Computed values

With SCAN+rVV10, we obtain for PdO2 (space group P-3m1) a mean electron effective mass of 0.72 m_e.
With r²SCAN, we obtain for Cu2CoCrO4 (space group C2/m) (remark: doubtful) a mean electron effective mass of 1.02 m_e.
With r²SCAN, we obtain for FrCs2I3Cl6 (space group C2/m) a mean electron effective mass of 1.02 m_e.
With r²SCAN, we obtain for Sc2InAlN4 (space group P4mm) a mean electron effective mass of 0.31 m_e.
Calculations on Ca2AlBiO6 (space group I4/m) with AK13 yield a mean electron effective mass of 0.49 m_e.
With r²SCAN, we obtain for BaPb5Sr2Ta4O18 (space group P-6) a mean electron effective mass of 1.16 m_e.
With PBEsol, we obtain for Cs2HgPbCl6 (space group Fm-3m) a mean electron effective mass of 0.27 m_e.
Calculations on Ag2Al2Se3S (space group C2) with rMS-RPBEl yield a mean electron effective mass of 0.17 m_e.